First-principles data

When Au₂ZnSiTe₄ (space group No. 82) is calculated with MS0, the volume is 28.4 Å³/atom.
We ran PBE0 on CsNCO (space group No. 160) and found that its volume is 27.6 Å³/atom.